Simulation summary

crystal  symmetry  system  method  remark  substitutional energy [eV]
tetragonal iron(III) fluoride  I41/amd  Co-for-Fe substitution, 1 in 8  DFT-r2SCAN  -  1.8
TaWMoP3  P-6m2  Zr substituting for Ta (site 1 of 2), 1 in 6  DFT-HSE06  -  -0.7
Mo4GaGeC2  P-6m2  Zn substituting for Ge, 1 in 4  r²SCAN+SOC  doubtful: it includes the strain energy of another functional's geometry  0.0
hexagonal Nb2Mn3Rh  P63/mmc  Cu-for-Rh substitution, 1 in 6  GAM  doubtful: it includes the strain energy of another functional's geometry  0.9